DFT results

Task: estimate the ωB97X-D3(BJ) result for the gas-phase insertion SiH(N(CH3)2)3 + SiF2 → CH3N(CH3)Si(N(CH3)2)(SiHF2)N(CH3)CH3.
Answer: Hirshfeld charge on the less positive Si at the reaction site in the product 0.36 e and Hirshfeld charge on the more positive Si at the reaction site in the product 0.37 e